Calculations on YFeO$_{3}$ orthoferrite with HSE06 hybrid DFT (remark: doubtful: the run may have ended in a false, metastable or unconverged electronic or spin state) yield a calculated band gap of 0.68 eV. Experimentally, it has a band gap of 2.6 eV.

With HISS, we obtain for a (010)-oriented surface of GdO$_{2}$ in C2/m, No. 12 (7.8 Å thin film) a calculated band gap of 4.79 eV.

Calculations on Sr2Zn3O5 in Immm with HSE12s yield a calculated band gap of 2.30 eV.

Calculations on magnesium germanium phosphide in Fdd2, No. 43 with GW (G0W0 from r²SCAN) yield a calculated band gap of 2.21 eV. Experiment gives MgGeP2 (sphalerite, F-43m) a band gap of 2.0 eV.

With HSE06 hybrid DFT, we obtain for a (001)-oriented surface of CrIr$_{2}$ in Cmcm, No. 63 (10.6 Å thin film) a calculated band gap of 0.00 eV.

With DFT-LDA, we obtain for SrIrO4 in C2/c a calculated band gap of 0.00 eV.

Calculations on a (001)-oriented surface of NbZnGa in P4/nmm, No. 129 (13.6 Å thin film) with r²SCAN+SOC yield a calculated band gap of 0.00 eV.

Calculations on a (100)-oriented surface of MgZn$_{4}$Se$_{5}$ in I$\bar{4}$, No. 82 (13.5 Å thin film) with HSE06 hybrid DFT yield a calculated band gap of 2.10 eV.

With HSE06 hybrid DFT, we obtain for a freestanding sheet of Ag$_{2}$TcBr$_{6}$ in R$\bar{3}$, No. 148 (layer number N = 1) a calculated band gap of 0.00 eV.

With HSE06 hybrid DFT, we obtain for a (10$\bar{1}$0)-oriented surface of MgYAu$_{2}$ in P6$_{3}$/mmc, No. 194 (12.0 Å thin film) a calculated band gap of 0.00 eV.

Calculations on a (11$\bar{2}$0)-oriented surface of PtSbSe in P3m1, No. 156 (7.8 Å thin film) with r²SCAN+SOC yield a calculated band gap of 0.00 eV.

With PBEsol+SOC, we obtain for Ag$_{2}$PbMnCl$_{6}$ in R$\bar{3}$, No. 148 a calculated band gap of 1.81 eV.

With GGA-PBEsol, we obtain for a (100)-oriented surface of BaSr$_{2}$Pd$_{2}$ in Cmc2$_{1}$, No. 36 (6.7 Å thin film) a calculated band gap of 0.00 eV.

Calculations on ZrNbRu2 in Fm-3m with HSE06 hybrid DFT yield a calculated band gap of 0.00 eV.

With SG4, we obtain for ScBiSb$_{2}$Se$_{6}$ in Cm, No. 8 a calculated band gap of 0.64 eV.

Calculations on a (100)-oriented surface of In$_{2}$GaAl$_{2}$As$_{5}$ in C2, No. 5 (4.6 Å thin film) with HSE06 hybrid DFT (remark: doubtful: so small a gap may close between the k-points) yield a calculated band gap of 0.04 eV.

Calculations on YPd$_{2}$Sb in P6$_{3}$/mmc, No. 194 with HSE03 yield a calculated band gap of 0.00 eV.

Calculations on a (010) film of Ag3MnF7 (about 11 Å thick (on the ordered crystal's own axes), with Cu for the outermost Ag) with GGA-PBEsol yield a calculated band gap of 0.00 eV.

Calculations on magnesium sulfide in Cm, No. 8 with DSH yield a calculated band gap of 5.48 eV.

Calculations on a (100)-oriented surface of InGa$_{2}$P$_{3}$ in C2, No. 5 (17.7 Å thin film) with r2SCAN meta-GGA yield a calculated band gap of 1.48 eV.

Calculations on Pt4NiAu in P4/mmm with mBEEF yield a calculated band gap of 0.00 eV.

Calculations on Zr$_{4}$SeS$_{7}$ in R3m, No. 160 with evGW0@r²SCAN yield a calculated band gap of 1.31 eV.

With LDA (VWN), we obtain for a thin film exposing the (111) face of titanium trialuminide (about 9 Å thick, with iridium in place of the outermost aluminum) a calculated band gap of 0.00 eV.

Calculations on the (100) surface of Nb2WTiO8 in Cmmm (6.8 Å film) with GGA-PBEsol yield a calculated band gap of 0.00 eV.

Calculations on HfCu$_{2}$ in P6/mmm, No. 191 with HSEsol yield a calculated band gap of 0.00 eV.

With MGGAC, we obtain for zinc silicate-II a calculated band gap of 3.57 eV. In experiments on Zn2SiO4 (willemite, R-3), the band gap is 5.4 eV.

Calculations on CaLaPt4In2 in P-6m2 with HSE06 hybrid DFT yield a calculated band gap of 0.00 eV.

Calculations on a (11$\bar{2}$0)-oriented surface of HgZnS$_{2}$ in R3m, No. 160 (7.9 Å thin film) with mBEEF yield a calculated band gap of 1.83 eV.

With r2SCAN meta-GGA, we obtain for a (10$\bar{1}$0)-oriented surface of ScTiNi in P$\bar{6}$2m, No. 189 (14.5 Å thin film) a calculated band gap of 0.00 eV.

With GGA-PBEsol, we obtain for a (010)-oriented surface of TaPt in Cmcm, No. 63 (10.4 Å thin film) a calculated band gap of 0.00 eV. As measured, bulk TaPt (phase not stated) has a band gap of 0 eV (a metal, no gap).

With GGA-PBEsol, we obtain for a (001)-oriented surface of Pd$_{5}$Ag$_{2}$ in C2/c, No. 15 (7.1 Å thin film) a calculated band gap of 0.00 eV.

With HSE06 hybrid DFT, we obtain for a (110)-oriented surface of VAgAl$_{2}$ in P4/mmm, No. 123 (3.9 Å thin film) a calculated band gap of 0.00 eV.